At the PBEsol (partly with r2SCAN force constants) + T-matrix and Boltzmann transport level, a vanadium-on-Al substitution in alpha-alumina (R$\bar{3}$c) (charge state +2, free-carrier scattering neglected, defect concentration 1 × 10²⁰ cm⁻³, directionally averaged) (remark: the same calculation in r2SCAN missed its lab check on dopants that give free carriers) shows a lattice thermal conductivity at 300 K (with only the defect's mass change) of 34.4 W/(m K).

At the r2SCAN + T-matrix and Boltzmann transport level, interstitial Pt in wurtzite AlN (P63mc) (neutral, averaged over directions) (remark: this method missed its lab check; rough, as it's largely extrapolated to long waves) shows a lattice thermal conductivity at 300 K (1e21 defects/cm³) of 16.8 W/(m K).

At the r2SCAN + T-matrix and Boltzmann transport level, a Sb-on-Ga substitution (Sb$_{Ga}$) in wurtzite gallium nitride (P6$_{3}$mc) (q = +1, S = 1/2, no electron-phonon scattering, orientational average) (remark: this method missed its lab check on dopants that give free carriers; the defect's scattering is probably a little low; leaves out scattering by the defect's spin or reorientation; rough, as it's largely extrapolated to long waves) shows a lattice thermal conductivity at 300 K (1e21 defects/cm³) of 14.4 W/(m K).

According to HSE06 (partly with r2SCAN force constants) + T-matrix and Boltzmann transport, an Al-on-Si substitution (Al$_{Si}$) in β-silicon nitride (P6$_{3}$/m) (neutral spin-1/2 defects at 1×10²⁰ cm⁻³, direction-averaged) (remark: the same calculation in r2SCAN missed its lab check; leaves out scattering by the defect's spin or reorientation; this method makes the pure crystal's conductivity far too high) has a lattice thermal conductivity at 300 K (free paths limited by boundaries to 20 nm) of 19.6 W/(m K), a lattice thermal conductivity at 300 K (free paths limited by boundaries to 100 nm) of 41.8 W/(m K) and a lattice thermal conductivity at 300 K (free paths limited by boundaries to 1000 nm) of 80.1 W/(m K).

At the PBEsol (partly with r2SCAN force constants) + T-matrix and Boltzmann transport level, an As-on-O substitution (As$_{O}$) in monoclinic zirconia (P2$_{1}$/c) (3-fold O site, q = +5, relaxed to an off-site As_i–V_O-like geometry, no phonon–carrier scattering, defect density 1e20 cm⁻³, a < b < c setting) (remark: the same calculation in r2SCAN missed its lab check on dopants that give free carriers; the defect's scattering is probably a little low; the host's anharmonic force constants fit less well than usual) shows a lattice thermal conductivity at 300 K (along a) of 6.89 W/(m K), a lattice thermal conductivity at 300 K (along b) of 7.74 W/(m K) and a lattice thermal conductivity at 300 K (perpendicular to a and b) of 6.17 W/(m K).

At the r2SCAN + T-matrix and Boltzmann transport level, a Ni interstitial defect (Ni$_{i}$) in cassiterite (tin dioxide) (charge state +2, 2 unpaired electrons, free-carrier scattering neglected, defect concentration 1 × 10²⁰ cm⁻³, directionally averaged) (remark: this method missed its lab check on dopants that give free carriers; the defect's scattering is probably a little low; leaves out scattering by the defect's spin or reorientation) shows a lattice thermal conductivity at 300 K (with only the defect's force-constant change, as if it had no mass) of 34.1 W/(m K).

According to PBEsol (partly with r2SCAN force constants) + T-matrix and Boltzmann transport, a La-on-C substitution (La$_{C}$) in 4H-silicon carbide (P6$_{3}$mc) (4H, C(h) site, q = +3, La off-center, no phonon–carrier scattering, defect density 1e20 cm⁻³, orientational average) (remark: the same calculation in r2SCAN missed its lab check on dopants that give free carriers; from a small supercell, whose images affect the defect strongly) has a lattice thermal conductivity at 300 K (with only the defect's mass change) of 140 W/(m K).

According to PBEsol (partly with r2SCAN force constants) + T-matrix and Boltzmann transport, a Mn-on-Ga substitution (Mn$_{Ga}$) in corundum-type gallium oxide (charge state +1, 3 unpaired electrons, free-carrier scattering neglected, defect concentration 1 × 10²⁰ cm⁻³, directionally averaged) (remark: the same calculation in r2SCAN missed its lab check on dopants that give free carriers; the defect's scattering is probably a little low; leaves out scattering by the defect's spin or reorientation) has a lattice thermal conductivity at 300 K (with only the defect's force-constant change) of 14.7 W/(m K).

According to r2SCAN + T-matrix and Boltzmann transport, Ni on B's site in zinc-blende BP (F-43m) (charge +1, no free-carrier scattering) (remark: this method missed its lab check on dopants that give free carriers; rough, as it's largely extrapolated to long waves; rough, as its electronic state depends on the k-points) has a lattice thermal conductivity at 300 K (1e21 defects/cm³) of 33.3 W/(m K).

According to PBEsol (partly with r2SCAN force constants) + T-matrix and Boltzmann transport, interstitial P in bixbyite In2O3 (Ia-3) (charge +5, no free-carrier scattering) (remark: the same calculation in r2SCAN missed its lab check on dopants that give free carriers; the defect's scattering is probably a little low; rough, as an atom is too loosely held to be harmonic) has a lattice thermal conductivity at 300 K (1e17 defects/cm³) of 12.7 W/(m K), a lattice thermal conductivity at 300 K (1e18 defects/cm³) of 12.2 W/(m K), a lattice thermal conductivity at 300 K (1e19 defects/cm³) of 9.31 W/(m K) and a lattice thermal conductivity at 300 K (1e20 defects/cm³) of 4.27 W/(m K).

At the PBEsol (partly with r2SCAN force constants) + T-matrix and Boltzmann transport level, a S-on-O substitution (S$_{O}$) in indium gallium zinc oxide (R3m) (ordered configuration, O site (1 Ga, 3 Zn neighbors), charge state q = 0, n$_{def}$ = 1 × 10²⁰ cm⁻³) (remark: the same calculation in r2SCAN missed its lab check; the real, disordered material conducts heat much less well) shows a lattice thermal conductivity at 300 K (along c) of 15.6 W/(m K).

According to r2SCAN + T-matrix and Boltzmann transport, an As-on-Se substitution (As$_{Se}$) in sphalerite zinc selenide (1×10²⁰ cm⁻³ of defects in the -1 charge state, neglecting phonon-carrier scattering) (remark: this method missed its lab check on dopants that give free carriers; the defect's scattering is probably a little low; the change in the bonds probably reaches beyond the atoms calculated) has a lattice thermal conductivity at 300 K (with only the defect's force-constant change) of 17.2 W/(m K).

At the PBEsol (partly with r2SCAN force constants) + T-matrix and Boltzmann transport level, an Ag-on-Zn substitution (Ag$_{Zn}$) in wurtzite zinc oxide (P6$_{3}$mc) (charge state -1, free-carrier scattering neglected, defect concentration 1 × 10²⁰ cm⁻³, directionally averaged) (remark: the same calculation in r2SCAN missed its lab check on dopants that give free carriers; the defect's scattering is probably a little low; rough, as an atom is too loosely held to be harmonic) shows a lattice thermal conductivity at 300 K (free paths limited by boundaries to 20 nm) of 8.42 W/(m K), a lattice thermal conductivity at 300 K (free paths limited by boundaries to 100 nm) of 14.5 W/(m K) and a lattice thermal conductivity at 300 K (free paths limited by boundaries to 1000 nm) of 20.2 W/(m K).

At the PBEsol (partly with r2SCAN force constants) + T-matrix and Boltzmann transport level, a Fe interstitial defect (Fe$_{i}$) in monoclinic hafnium oxide (P2$_{1}$/c) (+2 charge state with 2 unpaired electrons, scattering of phonons by free carriers excluded, 1×10^20 cm^-3 defects, axes labelled so that a < b < c) (remark: the same calculation in r2SCAN missed its lab check on dopants that give free carriers; the defect's scattering is probably a little low; leaves out scattering by the defect's spin or reorientation; the host's anharmonic force constants fit less well than usual; sensitive to a small gap between the defect's levels) shows a lattice thermal conductivity at 300 K (along a) of 10.8 W/(m K), a lattice thermal conductivity at 300 K (along b) of 12.4 W/(m K) and a lattice thermal conductivity at 300 K (perpendicular to a and b) of 9.42 W/(m K).

At the HSE06 (partly with r2SCAN force constants) + T-matrix and Boltzmann transport level, a C interstitial defect (C$_{i}$) in zinc blende indium phosphide (neutral defect with 2 unpaired electrons, concentration 1 × 10²⁰ cm⁻³) (remark: the same calculation in r2SCAN missed its lab check; leaves out scattering by the defect's spin or reorientation; rough, as an atom is too loosely held to be harmonic) shows a lattice thermal conductivity at 300 K (free paths limited by boundaries to 20 nm) of 3.95 W/(m K), a lattice thermal conductivity at 300 K (free paths limited by boundaries to 100 nm) of 8.55 W/(m K) and a lattice thermal conductivity at 300 K (free paths limited by boundaries to 1000 nm) of 15.7 W/(m K).

At the PBEsol (partly with r2SCAN force constants) + T-matrix and Boltzmann transport level, a vanadium-on-In substitution in ZB indium arsenide (neutral defect with 2 unpaired electrons, concentration 1 × 10²⁰ cm⁻³) (remark: the same calculation in r2SCAN missed its lab check; leaves out scattering by the defect's spin or reorientation; the host's gap nearly or wholly closes in this functional) shows a lattice thermal conductivity at 300 K (with only the defect's mass change) of 17.8 W/(m K) and a lattice thermal conductivity at 300 K (with only the defect's force-constant change) of 16.2 W/(m K).